Calculated properties

Compound & Symmetry & Functional & Remark & Result \\
\hline
C2/c SrGeO3(11-1) on Cmc21 K2S3(010) & - & r2SCAN+rVV10 & - & separation work 0.638 J/m²; shortest nearest-neighbor distance across the interface 2.52 Å; interface dipole -0.174 eV \\
Pnnm Pd2B(101) on Cm ScAl3N4(010) [wurtzite (11-20)] & - & r2SCAN+rVV10 with HSE06 band edges & this method failed a lab check: a barrier's change between two metals on one substrate & n-type barrier height 2.79 eV; p-type barrier height 2.25 eV \\
MoTe$_{2}$ monolayer/Pb(111) & - & r2SCAN+rVV10 with HSE06 band edges & this method failed a lab check: a barrier's change between two contacts, against spectra & n-type barrier height 0.499 eV; p-type barrier height 0.877 eV \\
zinc-blende BeTe(110)/cubic Cu$_{3}$TaS$_{4}$(110) interface & - & r2SCAN+rVV10 & - & separation work 0.750 J/m²; shortest nearest-neighbor distance across the interface 2.16 Å; interface dipole 0.548 eV \\
GaTe monolayer/ZrC(100) & - & r2SCAN+rVV10 & - & unrelaxed work of separation W$_{sep}$ 0.399 J/m²; interlayer distance 3.34 Å; work function Φ of the contact 4.10 eV; ΔE$_{vac}$ on adding the sheet -0.0644 eV \\
cubic NaCl(100)/orthorhombic Sr$_{2}$Sn(001) interface & - & r2SCAN+rVV10 & - & separation work 0.406 J/m²; shortest nearest-neighbor distance across the interface 3.09 Å; interface dipole -0.719 eV \\
DyAl3 & P63/mmc & r2SCAN & - & rigidity modulus 67 GPa; Young modulus 157 GPa \\
hexagonal CsBeP & P6$_{3}$/mmc & HSE06 & - & calculated band-gap energy 1.11 eV \\
P63/mmc BN(0001) on Pnma MgB4(100) & - & r2SCAN+rVV10 & - & separation work 0.388 J/m²; shortest nearest-neighbor distance across the interface 2.66 Å; interface dipole -0.925 eV \\
P63/mmc BN(0001) on R-3c AlF3(0001), fit 2 & - & r2SCAN+rVV10 with HSE06 band edges & - & VBO (BN relative to AlF$_{3}$) 8.33 eV; CBO (BN relative to AlF$_{3}$) 3.10 eV \\
Fm-3m MgO(100) on Immm Rb2PtS2(011) & - & r2SCAN+rVV10 & - & separation work 0.385 J/m²; shortest nearest-neighbor distance across the interface 2.94 Å; interface dipole 0.841 eV \\
cubic CaSe(100)/rhombohedral GeTe(11$\bar{2}$0) & - & r2SCAN+rVV10 with HSE06 band edges & - & VBO (CaSe relative to GeTe) -0.829 eV; CBO (CaSe relative to GeTe) 1.31 eV \\
tetragonal HfRu$_{2}$PdIn$_{2}$ & P4/mmm & a learned potential, on a structure that the potential relaxed and DFT didn't & - & equilibrium volume V$_{0}$ from ML force field relaxation only (no DFT relaxation) 16.58 Å³/atom; MLIP formation energy (MLIP-relaxed structure, no DFT relaxation) -0.555 eV atom⁻¹; MLIP energy above competing phases (MLIP-relaxed structure, no DFT relaxation) 0.0 meV atom⁻¹ \\
tetragonal YPd$_{2}$O$_{4}$ & I4$_{1}$/a & r2SCAN & - & density 7.35 g/cm3; formation energy with respect to competing phases -20 meV atom⁻¹; atomisation energy per atom 5.19 eV atom⁻¹; DOS(E$_{F}$) 0.34 per eV per atom \\
P63/mmc Ru(10-11) on Cmcm ZrSi2(010) & - & r2SCAN+rVV10 & - & separation work 5.84 J/m²; shortest nearest-neighbor distance across the interface 2.34 Å; work function difference (Ru minus ZrSi$_{2}$) -0.413 eV \\
bilayer with BiOBr on top of MoO$_{3}$ & - & r2SCAN+rVV10 & - & binding energy per unit area 8.02 meV Å⁻²; interlayer distance 3.01 Å; interface dipole 0.00816 eV \\
fcc Pt(111)/trigonal La$_{2}$O$_{2}$S(0001) interface, lattice match 3 & - & r2SCAN+rVV10 & - & shortest nearest-neighbor distance across the interface 2.09 Å; interface dipole 1.95 eV \\
BaPt on amorphous HfSiO4 & - & r2SCAN with HSE06 band edges & a learned potential made the glass; doubtful & p-type barrier height 4.99 eV \\
cubic TmAu(110)/spinel ZnCr$_{2}$O$_{4}$(110) interface & - & r2SCAN+rVV10 & - & shortest nearest-neighbor distance across the interface 2.05 Å; interface dipole -0.913 eV \\
rock-salt LiF(100)/trigonal MgAl$_{2}$C$_{2}$(0001) & - & r2SCAN+rVV10 with HSE06 band edges & - & VBO (LiF relative to MgAl$_{2}$C$_{2}$) -6.70 eV; CBO (LiF relative to MgAl$_{2}$C$_{2}$) 2.62 eV \\
fcc Pt(111)/B2 HoMg(100) interface, lattice match 4 & - & r2SCAN+rVV10 & - & separation work 4.90 J/m²; shortest nearest-neighbor distance across the interface 2.60 Å; work function difference (Pt minus HoMg) 2.84 eV \\
(112)-oriented tetragonal Mg$_{2}$Pd$_{8}$P surface & P4/mmm & r2SCAN & - & surface energy per unit area 1.47 J/m² \\
Na2HfMn2As2O2 & I4/mmm & r2SCAN & - & max. atomic moment 3.89 μ_B; magnetization 0.00 T; lowest energy among non-FM spin configurations, referenced to FM -536.4 meV per magnetic atom \\
F-43m GaP(100) on P42/nmc ZrO2(100) & - & r2SCAN+rVV10 with HSE06 band edges & - & VBO (GaP relative to ZrO$_{2}$) 3.46 eV; CBO (GaP relative to ZrO$_{2}$) -0.0241 eV \\